Calculated properties

DFT-PBEsol predicts that the band of the wag of BH2 bonded to two Ge (one mode per cell) at the reacting site after the step BH3(g) → BH2* + H* (at the two atoms of one dimer (bare Ge and bare Ge)) on clean, 2×1-reconstructed (001) face of germanium (cell covering 2.6 square nanometres) (remark: not checked against measurements; other bonds also changed, which the equation doesn't show; the product may have lower forms; rough, from few k-points) has an IR band intensity per simulation cell (sum over both field directions parallel to the surface) of 63 km/mol.
DFT-PBEsol gives the band of the symmetric La-O stretch of OH bonded to Hf and two La (mixed with the skeletal bend at Hf bonded to three Cl and three O; one mode per cell) at the reacting site before the step O-HfCl3* + H2O → O-HfCl2(OH)* + HCl (earlier: HfCl4 binds at O-H and loses Cl as HCl) on hydroxylated (0001) surface of hexagonal La2O3 with 10.0 OH groups per square nanometer (cell covering 1.2 square nanometres) (remark: not checked against measurements; one of several forms of this termination; less sure, as it couples to atoms that were held; rough, from few k-points) an IR band intensity per simulation cell (sum over both field directions parallel to the surface) of 48 km/mol.
DFT-PBEsol predicts that the band of the rock of CH3 bonded to N (mixed with the antisymmetric deformation of CH3 bonded to N; the highest in wavenumber of 3 such; one mode per cell) at the reacting site after the step SiMe3(NMe2) → SiMe3* + NMe2* on bare (0001) facet of β-phase Si3N4 (cell covering 1.5 square nanometres) (remark: not checked against measurements; the product may have lower forms) has an out-of-plane IR intensity per cell of 19 km/mol.
DFT-PBEsol gives the band of the scissor of CH2 bonded to C and N (mixed with the antisymmetric deformation of CH3 bonded to C; 2 modes per cell) at the reacting site after the step O-SiMe3* + SiH2(NEt2)2 → O-SiH2(NEt2)* + SiMe3(NEt2) (earlier: SiMe3(NMe2) binds at O-H and loses NMe2 as HNMe2) on α-cristobalite SiO2(101) slab bearing 4.9 single silanols (≡Si-OH) per square nanometer of surface (cell covering 1.6 square nanometres) (remark: not checked against measurements; the product may have lower forms; rough, from few k-points) an IR band intensity per simulation cell (sum over both field directions parallel to the surface) of 4.0 km/mol.
r2SCAN+rVV10 gives the band of the N-H stretch of weakly hydrogen-bonded NH bonded to three Ga (one mode per cell) at the reacting site before the step N-H* + SiMe3(NMe2) → N-SiMe3* + HNMe2 on (NH2 + H)/GaN(10-10) at full coverage (one NH2 atop each surface Ga, one H atop each surface N) (cell covering 1.0 square nanometres) (remark: not checked against measurements) an out-of-plane IR intensity per cell of 9.6 km/mol.
rev-vdW-DF2 gives the band of the bend of NH bonded to three Ti (mixed with the symmetric Ti-N stretch of NH bonded to three Ti; Ti-N stretch of NH bonded to three Ti; the 2nd highest in wavenumber of 3 such; 10 modes per cell) on TiN(111) (1 ML NH on the next-layer N sites) (cell covering 0.9 square nanometres) (remark: not checked against measurements; an idealized termination; less sure, as it couples to atoms that were held) an out-of-plane IR intensity per cell of 0.0 km/mol.
rev-vdW-DF2 predicts that the band of the rock of CH3 bonded to C (mixed with the bend of CH bonded to two C and Ir; 3 modes per cell) at the reacting site after the step Pt(MeCp)Me3 → Pt(MeCp)Me2* + Me* on clean Ir(111) (cell covering 1.0 square nanometres) (remark: not checked against measurements; other bonds also changed, which the equation doesn't show; the product may have lower forms) has an out-of-plane IR intensity per cell of 0.9 km/mol.
rev-vdW-DF2 predicts that the band of the antisymmetric Mo-C stretch of C bonded to three Mo, O and W (the 2nd highest in wavenumber of 3 such; one mode per cell) at the reacting site after the step W(CO)6 → W(CO)5* + CO* on clean Mo(110) (cell covering 1.1 square nanometres) (remark: not checked against measurements; the product may have lower forms) has an out-of-plane IR intensity per cell of 0.5 km/mol.